Simulation summary

chlorinated m-HfO2(-111) with 9.2 Cl/nm², reaction Hf(OiPr)* + Cl* + iPrOH(g) → Hf(OiPr)2* + HCl(g) at a top Hf atom (originally bonded to 4 O and 3 Cl), 1.31 nm² surface cell / rev-vdW-DF2//r²SCAN+rVV10 (remark: not checked against measurements; a state may be metastable; includes the strain of a crowded layer; may include a rearrangement of the surface) / reaction energy of the ligand's uptake: -0.09 eV
O vacancy near an interface of the ZrO2/SiO2/Si(001) stack, within amorphous SiO2, 1.7 Å from interface 3 (second SiO2/ZrO2 boundary), 2 Si neighbours at the site / r²SCAN (remark: one site in one model; a metastable level in HSE06; includes a wider rearrangement of the stack; not converged with the cell's size; the same calculation in HSE06 missed its lab check) / transition level above valence band of Si (+2/+1): 0.75 eV
tetragonal (P42/nmc) phase of ZrO2 doped with Mg on 6.25% of cation sites, with 3.12% of the O sites vacant for charge compensation, in-plane lattice fixed to the polar phase's (111) plane at 0% biaxial strain, most stable orientation of this phase, one Zr30Mg2O62 special quasirandom structure / PBEsol (remark: the same calculation in r2SCAN+rVV10 missed its lab check) / energy relative to the polar Pca21 film: -12.0 meV per formula unit
the reaction Rh(acac)(CO)2* → Rh(CH3C(O)CHC(CH2)O)(CO)2* + H* on Rh(211) precovered with 5.6 CH3 per nm², 1.78 nm² cell, acac: acetylacetonate / optB88-vdW//rev-vdW-DF2 (remark: the same calculation in rev-vdW-DF2 missed its lab check on clean surfaces' barriers) / activation barrier from the adsorbed reactant: 0.62 eV / energy of the transition state relative to the gas-phase reactant: -1.71 eV
cubic yttrium oxide, complex of Hf at the Y position and an Y monovacancy (Hf(Y)–V(Y)), charge -1, spin 1/2, on the Y site with 6 O at a mean 2.28 Å and the Y site with 6 O at a mean 2.28 Å, about C1 symmetry, nucleus: Hf with 6 O at 1.98 to 2.27 Å, part of the defect, 5.67 Å from the atom with the most spin / r²SCAN on HSE06 geometries (remark: this charge is never the stable one) / net spin on the atom (in its Voronoi cell): 0.000 electrons
bixbyite scandium oxide, complex of F at the O position and an O monovacancy (F(O)–V(O)), charge state -3 / r²SCAN (remark: such values missed their lab check, which had only other elements) / initial-state Sc 2p binding-energy shift from the perfect crystal (one atom 1.4 Å from the defect's centre): -1.48 eV / initial-state Sc 2p binding-energy shift from the perfect crystal (one atom 2.8 Å from the defect's centre): -0.27 eV / initial-state Sc 2p binding-energy shift from the perfect crystal (one atom 2.9 Å from the defect's centre, the 3rd highest in value of 3 sorts there): -1.01 eV / initial-state Sc 2p binding-energy shift from the perfect crystal (one atom 2.9 Å from the defect's centre, the 2nd highest in value of 3 sorts there): -0.94 eV / initial-state Sc 2p binding-energy shift from the perfect crystal (one atom 2.9 Å from the defect's centre, the highest in value of 3 sorts there): -0.33 eV / initial-state Sc 2p binding-energy shift from the perfect crystal (one atom 3.6 Å from the defect's centre): -1.12 eV
wurtzite Zn0.67Mg0.33O(0001) film sandwiched between two Au(111) electrodes under short-circuit boundary conditions, 8 cation planes thick, zigzag-chain ordering of the rarer cation, fcc Au adapted to the film's in-plane lattice, abrupt single-domain, at the interface that P is pointing toward / r²SCAN+rVV10 (remark: not checked against measurements; an electrode reconstructed) / distance from the film's outermost cations to the electrode's first plane: 2.43 Å / buckling of the electrode's first plane: 0.23 Å / Bader charge of the nearer half of the electrode: -2.87 e/nm² / mean Bader charge of the film's outermost O: -1.39 e / greatest height of the film's O beyond its outermost cations: -0.64 Å
EtOH adsorbed on GaN(10-10), with one F on each top Ga and one H on each top N, 1.01 intact molecules per nm² / r²SCAN+rVV10 / net Bader charge on the adsorbate: 0.04 e / vacuum level shift on adsorption: -0.67 eV
amorphous multicomponent oxide with In, Ga and Zn cations in a mole ratio of 1:4:1, O atom (bonded to 1 In, 2 Ga and 1 Zn; 2.90 Å from the defect) at an O vacancy holding one H (charge +1; as H on metal; the missing O was bonded to 1 In, 1 Ga and 1 Zn; nearest metals Ga at 1.9 Å, In at 2.2 Å, Zn at 2.2 Å, Ga at 3.4 Å and Ga at 3.6 Å) / r²SCAN (remark: not checked against measurements; a learned potential made the glass; without the cell's charged background, about 0.2 eV higher per unit of positive charge; with the core hole its sign may differ) / initial-state O 1s binding-energy shift (relative to its element's mean in the defect-free film): 0.82 eV / initial-state O 1s binding-energy shift (relative to the same atom without the defect): 0.25 eV
gallium arsenide (GaAs), complex of a Ga-on-As antisite defect and Te at the As position (Ga(As)–Te(As)), charge 0, spin 1/2, about Cs symmetry, nucleus: Ga with 4 As at 2.46 Å, 6.18 Å from the atom with the most spin / r²SCAN on HSE06 geometries (remark: the isotropic part lacks core polarization; in a test radical the isotropic part was over 25% off the all-electron value) / isotropic ⁶⁹Ga hyperfine coupling a: 42.4 MHz / axial ⁶⁹Ga hyperfine coupling b (A∥ = a + 2b): 7.62 MHz
Ru(0001) surface with a 1/4 ML p(2×2) oxygen adlayer in hcp hollow sites, Si atom (in Cl3Si; bonded to 3 Cl, and to 2 Ru of the surface) of the adsorbed product of the step Si2Cl6 → SiCl3* + SiCl3* (SiCl3 = trichlorosilyl), coverage = 0.99/nm2 / RPBE ΔSCF on r²SCAN+rVV10 geometries (remark: its lab check passed, but had no case like this; the product may have lower forms) / core-level Si 2p3/2 binding energy (from the Fermi level, calibrated to one measured line): 101.57 eV
interstitial H in non-crystalline Ga-Sn oxide of metal ratio Ga:Sn = 1:1, mean across sites / r²SCAN + transition-state theory (remark: a learned potential made the glass; not checked against measurements) / log10 of the lowest-barrier hop's rate per second (charge +1, the proton moves to another O, at 100 °C): 5.6 / log10 of the lowest-barrier hop's rate per second (charge +1, the proton moves to another O, at 250 °C): 7.7 / log10 of the lowest-barrier hop's rate per second (charge +1, the proton moves to another O, at 400 °C): 8.9
amorphous ZrO2 on an amorphous Al2O3 substrate, O atom (bonded to 3 Zr at 2.03 to 2.35 Å; 3.6 Å from the defect's centre; 1.7 Å into the amorphous ZrO2 from the interface) at interstitial H (charge -1; 4.0 Å into the amorphous ZrO2 from the interface) in a stack / HSE06 ΔSCF (remark: atoms' shifts narrowly missed their lab check; one small model of the interface; includes a wider rearrangement of the stack) / core-level O 1s binding-energy shift (relative to the same atom without the defect): -0.16 eV
disilicon dinitride oxide (Si2N2O) (#36), complex of C at the N position and C at the N position (C(N)–C(N)), most favourable atomic arrangement for each defect charge / DD-r²SCAN (remark: the supercell may bias an open shell's anisotropy; not checked against measurements) / slope of the formation energy with tensile biaxial strain in the (001) plane (charge -1, Fermi level at the valence band top): -141 meV/% / slope of the formation energy with tensile strain under uniaxial stress along [100] (charge -1, Fermi level at the valence band top): -55 meV/%
interstitial H in non-crystalline Sn-Zn oxide of metal ratio Sn:Zn = 1:2, realization no. 2 of the 154-atom cell / r²SCAN + transition-state theory (remark: a learned potential made the glass; the activation energy is too high, to judge by measurements on In-Ga-Zn oxides) / activation energy of the defect's diffusivity (charge +1, 100 to 400 °C): 1.01 eV / log10 of the diffusivity's Arrhenius prefactor in cm²/s (charge +1, 100 to 400 °C): -0.7
2H-stacked MoSe2 (P63/mmc) in which osmium substitutes for 4.17% of the molybdenum atoms (impurity density 6.7×10²⁰ cm⁻³), bulk van der Waals crystal, ordered neutral dopants, lattice fixed at undoped-host r2SCAN+rVV10 values, mm2 (C2v) site, without spin-orbit coupling / r²SCAN on r²SCAN+rVV10 geometries (remark: not checked against measurements; another form is close in energy, and other methods may prefer it; other states lie between the host-like edges) / computed change in the band gap on doping (between the host-like band edges): 0.006 eV